Calculations on Al3 Co8 Fe4 Si1 in Pm-3m, no. 221 with r2SCAN yield a net magnetic moment μ of 1.3 μB per atom.

With HSE06, we obtain for Ru2Ni3Al3Si2 in Amm2 (+1% biaxial strain in the (001) plane) a mean density of states in a window of roughly ±0.2 eV centred on E_F of 0.188 states/eV per atom, a strain energy of 3.014 meV/atom and an average of the two in-plane principal stresses (tension taken as positive) of 3.970 GPa.

Calculations on Bi1 F1 Pb1 Se2 in P4/nmm, no. 129 with HSE06 yield a volume per atom of 25 Å³/atom.

Calculations on Ag2 Be1 Ge1 Se4 in Fmm2, no. 42 with r2SCAN yield a ρ_calc of 5.523 g/cc and a mean nearest-neighbour (NN) spacing of 2.382 Å.